DFT results

formula & system & theory & remark & 0 K dissociation energy [eV] \\
\hline
gas-phase fragmentation of the Zr(SiCl3)Cl3⁻ anion to Cl⁻ and neutral Zr(SiCl3)Cl2 & - & ωB97M-V//ωB97X-D3(BJ) & not checked against measurements & 3.37 \\
gas-phase dissociation Mo(NtBu)Br⁻ → Mo(NtBu)⁻ + Br & - & ωB97M-V//ωB97X-D3(BJ) & not checked against measurements & 4.93 \\
the gas-phase dissociation Hacnac⁻ → CH3NHC(CH2)CHC(O)CH3⁻ + H & parent molecule: 4-methylamino-3-penten-2-one & ωB97M-V//ωB97X-D3(BJ) & not checked against measurements; more diffuse functions might bind the anion more; the ion is at best metastable; a dipole-bound anion wouldn't show in this basis & 1.62 \\
the gas-phase dissociation InCl3(AsH3)⁻ (in loosely held pieces) → InCl2(AsH3)⁻ + Cl & - & ωB97M-V//ωB97X-D3(BJ) & not checked against measurements & 2.77 \\
the gas-phase dissociation GaPhCl2⁻ → GaCl2 + Ph⁻ & - & ωB97M-V//ωB97X-D3(BJ) & not checked against measurements & 3.82 \\
gas-phase dissociation Li(MeCp)⁺ → Li + MeCp⁺ & - & ωB97M-V//ωB97X-D3(BJ) & not checked against measurements; a ground state's spin is unsure & 4.30 \\
gas-phase dissociation SiBr(OMe)2⁺ → SiBr(OMe)⁺ + OCH3 & - & ωB97M-V//ωB97X-D3(BJ) & not checked against measurements & 5.16 \\
gas-phase dissociation CF3CH=CHF⁻ → CF3⁻ + CHF=CH & parent molecule: (E)-1,3,3,3-tetrafluoropropene & ωB97M-V//ωB97X-D3(BJ) & not checked against measurements; the ion is at best metastable & 2.65 \\
gas-phase dissociation MoOCl(NEtMe)⁺ → MoCl(NEtMe)⁺ (rearranged) + O & - & ωB97M-V//ωB97X-D3(BJ) & not checked against measurements & 5.71 \\
H loss from gas-phase C2H5I⁺ to give rearranged CH2ICH2⁺ & parent molecule: iodoethane & ωB97M-V//ωB97X-D3(BJ) & not checked against measurements & 2.26 \\
the gas-phase dissociation Co(SiH3)(CO)2⁺ (rearranged) → Co(SiH3)(CO)⁺ + CO & - & ωB97M-V//ωB97X-D3(BJ) & not checked against measurements; spin-contaminated & 1.28 \\
gas-phase dissociation Ru(acac)2(CO)⁺ → Ru(acac)(CO)⁺ + acac & acac: acetylacetonato & ωB97M-V//ωB97X-D3(BJ) & not checked against measurements & 3.85 \\
loss of NO⁺ from gaseous Co(CO)3(NO)⁺ to leave neutral Co(CO)3 & - & ωB97M-V//ωB97X-D3(BJ) & not checked against measurements; spin-contaminated & 3.36 \\
the gas-phase dissociation In(MeCp)Me2⁻ (rearranged) → In(MeCp)Me⁻ (rearranged) + CH3 & - & ωB97M-V//ωB97X-D3(BJ) & not checked against measurements & 1.30 \\
gas-phase dissociation InH2(iPr)⁺ → InH2 + iPr⁺ & - & ωB97M-V//ωB97X-D3(BJ) & not checked against measurements & 1.75 \\
the gas-phase dissociation ZrCl3(acac)⁺ → ZrCl2(acac) + Cl⁺ & acac: acetylacetonato & ωB97M-V//ωB97X-D3(BJ) & not checked against measurements & 8.20 \\